We ran DFT (r2SCAN) on SrHf2S4 in Cmcm and found that its V/N is 21.1 Å³/atom.